the transition state of the gas-phase ligand exchange SnH2Cl2 + SiH4 → SnH3Cl + SiH3Cl, singlet path by ωB97X-D3(BJ) => breaking Sn–Cl bond length 2.65 Å, Mayer bond order (MBO) of the Sn–Cl bond being broken 0.45, breaking Si–H bond length 1.66 Å, Mayer bond order (MBO) of the Si–H bond being broken 0.48, r_Sn–H (forming bond) 1.83 Å, Sn–H Mayer bond order (forming bond) 0.45
Hf(NMe2)4 adsorbed on GaAs(110), with one OH on each top Ga and one H on each top As, 0.74 intact molecules per nm² by rev-vdW-DF2//r2SCAN+rVV10 (remark: not checked against measurements; the surface is metastable, as it has a lower form; at best metastable, as a reacted form is lower in r2SCAN+rVV10; a bond of the surface opens) => adsorption energy (negative if bound) -1.61 eV
bare (0001)-oriented cobalt surface, C atom (bonded to H, 2 C and Hf; one of 10 alike) of intact adsorbed HfCp2Cl2, coverage 1.19 × 10¹⁴ cm⁻² by r2SCAN ΔSCF on r2SCAN+rVV10 geometries (remark: not checked against measurements; the hole is probably overscreened in this small cell; a charge-transfer final state, so the main line may lie higher) => core-level C 1s binding-energy shift (relative to C bonded to H, 2 C and Hf in gaseous HfCp2Cl2, after adding the adsorbate-free surface's work function) -0.41 eV, final-state (screening) part of the C 1s shift (relative to C bonded to H, 2 C and Hf in gaseous HfCp2Cl2, after adding the adsorbate-free surface's work function) -1.93 eV
amorphous mixed oxide of indium, gallium and zinc in the atomic proportions 1:4:1, O atom (bonded to 1 In and 2 Ga at 1.81 to 2.18 Å), sample 6, generated by quenching, no defect introduced by LAK on r2SCAN geometries (remark: such values missed their lab check; a learned potential made the glass) => C_Q(¹⁷O) 5.07 MHz
gaseous Si(CF3)Cl2, name: dichloro(trifluoromethyl)silicon by binary-encounter-Bethe (BEB) theory on G0W0 levels//ωB97X-D3(BJ) (remark: not checked against measurements) => position of the maximum in the electron ionisation cross-section 85 eV
4H-SiC(000-1) with one H on each top C atom, after adsorbing 6.1 HCl per nm², 0.98 nm² supercell by r2SCAN+rVV10 (remark: a rebuilt layer, which a real surface needn't reach; on the hexagonally stacked one of this polytype's two terraces; this method missed its lab check on level shifts) => VBM of the upper half of the slab vs. vacuum -5.56 eV, vacuum-referenced CBM projected on the upper half of the slab -2.63 eV
wurtzite zinc(II) oxide, Tc substituting for Zn, charge +1, spin 2, about Cs symmetry, nucleus: Zn with 4 O at 1.95 to 2.01 Å, 3.06 Å from the atom with the most spin by hybrid DFT (HSE06) (remark: the isotropic part lacks core polarization) => ⁶⁷Zn Fermi contact parameter a 3.33 MHz, Zn-67 anisotropic HFCC A_dip (A∥ = A_iso + 2A_dip) 0.14 MHz
shorted parallel-plate capacitor made of (0001)-oriented WZ Ga0.67Sc0.33N and (111)-oriented, titanium-terminated TiC electrodes, thickness: 8 cation planes, alloy ordering: zigzag chains of the minority cation, electrodes: B1 TiC strained to the film, domain state: single by PBEsol on r2SCAN+rVV10 geometries (remark: the same calculation in r2SCAN+rVV10 missed its lab check; the electrode is strained by up to 6.3%; an interface reacted; rough, as the potential in the film isn't linear; includes any change in the interface's bonding) => Φn(P away from electrode) − Φn(P toward electrode) 0.44 eV
Ru(0001) with a quarter monolayer of atomic oxygen adsorbed at hcp hollows in a (2×2) arrangement, O atom (bonded to C and Si, and to Ru of the surface; one of 2 alike) of intact adsorbed Si(nPr)(OMe)3, coverage 0.57 × 10¹⁴ cm⁻² by RPBE ΔSCF on r2SCAN+rVV10 geometries (remark: not checked against measurements) => core-level O 1s binding-energy shift (relative to O bonded to C and Si in gaseous Si(nPr)(OMe)3, after adding the adsorbate-free surface's work function) -0.18 eV
ruthenium monosilicide (space group Pm-3m), In_Si center, rich limits from the elemental reference phases or the onset of spontaneous vacancy formation, neglecting secondary compound phases by optB86b-vdW on r2SCAN geometries (remark: not checked against measurements) => solution energy of In under Ru-rich conditions, relative to bulk In 1.38 eV, solution energy of In under Si-rich conditions, relative to bulk In 1.98 eV
amorphous Ga-Zn mixed oxide with a molar Ga-to-Zn ratio of 1:2, O atom (bonded to 1 Ga and 3 Zn; to 3 Zn without the defect; 3.99 Å from the defect) at an O vacancy with one H 3.9 Å away (charge -1; as H on metal; the missing O was bonded to 1 Ga and 3 Zn; the metals nearest to the vacant site are Zn at 1.5 Å, Zn at 1.6 Å, Zn at 1.8 Å, Zn at 2.0 Å and Zn at 3.3 Å) by DFT (r2SCAN) (remark: such values missed their lab check; a learned potential made the glass; metals trap two of the electrons, and in HSE06 such forms are almost never as stable as charge +1) => C_Q(¹⁷O) 2.66 MHz, quadrupolar asymmetry parameter ηQ 0.14
zirconium nitride (space group Fm-3m), Nb_Zr center by DFT (r2SCAN) => QTAIM atomic charge q(Nb) 1.60 e, local magnetic moment on Nb 0 Bohr magnetons, trace of the relaxation volume tensor -2.7 Å^3, shortest niobium-nitrogen distance 2.30 Å
hafnium silicate (space group I4_1/amd), Si_Hf-Si_Hf associate, charge +1, spin 1/2, about C1 symmetry, nucleus: Si with 4 O at 1.59 to 1.68 Å, part of the defect, 3.97 Å from the atom with the most spin by DD-PBE0 on HSE06 geometries (remark: the isotropic part lacks core polarization) => ²⁹Si Fermi contact term 0.02 MHz, anisotropic part b of the silicon-29 hyperfine interaction (where A∥ = a + 2b) -0.22 MHz
Zn_Hf point defect close to the interface of amorphous HfO2 on amorphous In3GaZn2O8, 8-coordinated site (all O) in amorphous HfO2, 0.9 Å away from interface 2 by HISS (remark: one site in one model; includes a wider rearrangement of the stack; involves a charge at which the stack's own anions bond to each other; not converged with the cell's size; the same calculation in HSE06 missed its lab check) => +2/0 trap level above the valence band edge of amorphous In3GaZn2O8 1.35 eV
zincblende zinc selenide (space group F-43m), Vac_Zn-H_i associate, charge -1, atom: Se with 3 Zn at 2.39 to 2.40 Å, 2.3 Å from the defect by HSE06 ΔSCF on r2SCAN geometries (remark: such values missed their lab check, which had only other elements) => Se 3d core-level binding energy shift from the defect-free crystal -1.02 eV
*Zr(CH3O)(CH3) decomposition to *Zr(CH3) + *CH3O over the Si-terminated (021) facet of ZrSi2 (lattice constants c < a < b) by RPBE//rev-vdW-DF2 (remark: the barrier may be too low, as DFT didn't follow the whole path) => transition-state energy relative to the adsorbed reactant 0.78 eV
amorphous mixed oxide of indium, gallium and zinc in the atomic proportions 2:1:1, O atom (bonded to 3 In; to 3 In and 1 Zn without the defect; 2.42 Å from the defect) at an O vacancy (charge +2; the missing O was bonded to 3 In and 1 Zn; nearest metals In at 2.2 Å, In at 2.4 Å, In at 2.4 Å, Zn at 2.9 Å and Ga at 3.5 Å) by HSE06 on r2SCAN geometries (remark: such values missed their lab check; a learned potential made the glass; includes a lasting rearrangement of the glass) => C_Q(¹⁷O) 6.19 MHz
ZrO2:Zn (Pca2₁, 3.12% cation-site substitution, 1.56% of O sites vacant for charge balance), (001) film, +2% epitaxial strain, one Zr31ZnO63 SQS supercell by DFT (LDA) (remark: not checked against measurements) => mean static relative permittivity at constant strain 26.6, ε⊥ (static, normal to the film plane, fixed strain) 27.8, mean optical dielectric constant 5.44, clamped static relative permittivity along a (long axis) 22.3, static dielectric constant along b at fixed strain 29.6, clamped static relative permittivity along the polar axis c 27.8
m-hafnium oxide, F_O-Mg_Hf associate, charge 0, spin 1/2, on the O site with 3 Hf at a mean 2.08 Å, about C1 symmetry, nucleus: Mg with 1 F at 2.07 Å and 6 O at 2.13 to 2.40 Å, part of the defect, 2.17 Å from the atom with the most spin by hybrid DFT (HSE06) (remark: this charge is never the stable one; the isotropic part lacks core polarization) => ²⁵Mg A-tensor eigenvalue closest to zero 1.58 MHz, ²⁵Mg A-tensor eigenvalue ranked second by absolute value 2.38 MHz, largest-magnitude principal value of the ²⁵Mg hyperfine tensor 2.38 MHz
gaseous PCl2(NiPr2), name: dichloro(diisopropylamino)phosphine by binary-encounter-Bethe (BEB) theory on G0W0 levels//ωB97X-D3(BJ) (remark: not checked against measurements) => total ionisation cross section σ_ion for 10 eV electrons 0.174 Å², total ionisation cross section σ_ion for 12 eV electrons 0.955 Å², total ionisation cross section σ_ion for 15 eV electrons 4.04 Å², total ionisation cross section σ_ion for 20 eV electrons 10.9 Å², total ionisation cross section σ_ion for 30 eV electrons 20.8 Å², total ionisation cross section σ_ion for 50 eV electrons 28.6 Å²
isolated Ta adatom on Cu(100) under 1.5% biaxial tensile strain by RPBE (remark: the same calculation in r2SCAN+rVV10 missed its lab check on metal adatoms; functionals disagree on its spin) => ΔE_ads from the free atom (negative = exothermic) -3.854 eV
beta-Si3N4 (space group P63/m), Ge on Si's site next to Hf on Si's site, charge -1, spin 1/2, about C1 symmetry, nucleus: N with 3 Si at 1.72 to 1.76 Å, 3.18 Å from the atom with the most spin by r2SCAN on HSE06 geometries (remark: this charge is never the stable one; in a test radical the isotropic part was over 25% off the all-electron value) => ¹⁴N isotropic hyperfine coupling constant 37.6 MHz, ¹⁴N dipolar HFCC A_dip (A∥ = A_iso + 2A_dip) 1.94 MHz
gaseous SiMe(OMe)2, name: dimethoxo(methyl)silicon by binary-encounter-Bethe (BEB) theory on Hartree-Fock orbitals with an ωB97M-V threshold (remark: this method missed its lab check) => maximum total electron ionization cross section σ_max 14.2 Å²
Q³ α-cristobalite SiO2(101) surface (4.9 SiOH nm⁻²), band of the O-H stretch of OH bonded to Hf (one mode per cell) at the reacting site before the step O-HfCl2(OH)* + H2O → O-HfCl(OH)2* + HCl (earlier: HfCl4 binds at O-H and loses Cl as HCl, then H2O replaces the grafted group's Cl with OH, releasing HCl), 1.6 nm² surface cell by DFT (PBEsol) (remark: not checked against measurements) => IR band intensity per simulation cell (electric field along the surface normal) 24 km/mol
w-aluminum nitride, W_Al center, defect charge +2, spin moment 1 μB, n_def = 1×10²⁰ cm⁻³, scattering by free carriers excluded, direction-averaged by PBEsol (partly with r2SCAN force constants) + T-matrix and Boltzmann transport (remark: the same calculation in r2SCAN missed its lab check on dopants that give free carriers; the defect's scattering is probably a little low; leaves out scattering by the defect's spin or reorientation; from a small supercell, whose images affect the defect strongly; the force constants are rough; sensitive to a small gap between the defect's levels) => LTC at 300 K with the defect modelled solely by changes in interatomic force constants 147 W/(m K)
clean Ge(100)-p(2×2) buckled-dimer surface after addition of 4.7 F atoms per nm², recoil ejection of GeF from the surface, individual trajectory after a 6.046 eV surface-normal kick toward the vacuum on GeF as a whole, linked to the slab by 3 Ge–Ge bonds, its Ge located 1.64 Å below the uppermost atom, 1.28 nm² cell at 0 K by r2SCAN molecular dynamics => GeF kinetic energy perpendicular to the surface at 15.45 fs 5.25 eV, GeF kinetic energy perpendicular to the surface at 32.18 fs 3.64 eV, GeF kinetic energy perpendicular to the surface at 51.3 fs 2.54 eV, GeF kinetic energy perpendicular to the surface at 74.18 fs 2.01 eV, GeF kinetic energy perpendicular to the surface at 100.33 fs 1.54 eV, GeF kinetic energy perpendicular to the surface at 129.75 fs 1.09 eV
vitreous TiSi2O6, one Cl2 molecule, at one cell's bottleneck, in a ring of 2 Ti, 4 Si and 6 O atoms, centred 2.27 Å from the nearest atom of the undisturbed glass, closest contact Cl to O 2.69 Å by PBE0-D3(BJ) on r2SCAN+rVV10 geometries (remark: not checked against measurements; a learned potential made the glass; bonds of the glass change; for the intact gas, which may also react with the glass) => activation energy of permeability (peak of the lowest-barrier path across the glass, gas-phase reference) 1.67 eV, migration barrier from the lowest-energy site to the highest saddle point on the most favorable path through the glass 2.25 eV
rearranged form of hydroxylated tetragonal SrTiO3(001), SrO-ended, with OH that bridge two Sr and lattice OH, after adsorbing 5.0 HCl per nm², removal of one surface atom as H2O(g), 1.21 nm² cell by r2SCAN+rVV10 (remark: not checked against measurements; a rebuilt layer, which a real surface needn't reach; an upper bound) => minimum removal energy over the sites sampled, any ligands coming from the surface 0.80 eV
dissociation of adsorbed C2H2 into 2 adsorbed CH on Ir(100) by harmonic transition-state theory on optB88-vdW//rev-vdW-DF2 (remark: the same calculation in rev-vdW-DF2 missed its lab check on barriers) => lg(k_fwd/s⁻¹) at 200 °C 0.4, lg(k_fwd/s⁻¹) at 300 °C 2.7, lg(k_fwd/s⁻¹) at 400 °C 4.3, 300 °C reverse rate constant per site at unit coverages, log10(k/s⁻¹) -1.1, log10 of the reactive uptake coefficient per gas-surface collision at T = 300 °C 0.0
single adatom of Mo on Al(111) with one quarter of its top-layer sites taken by Zr by DFT (PBEsol) (remark: the same calculation in r2SCAN+rVV10 missed its lab check on metal adatoms; the adatom is metastable, as it's lower once it enters or rearranges the surface; functionals disagree on its spin; the added element's arrangement is assumed) => ΔE_ads from the free atom (negative = exothermic) -3.521 eV
2H-molybdenum ditelluride (space group P6_3/mmc), Fe_i center by DD-RSH-CAM => nearest-neighbor Fe-Te distance (charge state +2) 2.77 Å, nearest-neighbor Fe-Mo distance (charge state 0) 2.38 Å, nearest-neighbor Fe-Mo distance (charge state -1) 2.42 Å
aqueous silicon–hydrogen bond oxidation in the Si(SiH3)(OH)2–H cluster model of Si with ClO⁻ as the oxidant, 3 extra explicit H2O, [etchant] = 1 M, multistep oxidation pathway by r2SCAN-D4/SMD//B3LYP-D4 (remark: this method missed its lab check; only the oxidant's O transfer was searched, and its Cl transfer may be much faster) => effective activation Gibbs energy at 25 °C (maximum rise above the lowest preceding minimum, reactants included) 26.8 kJ mol⁻¹, log10 of the Eyring rate constant per bond (s⁻¹) at 25 °C and 1 M etchant 8.1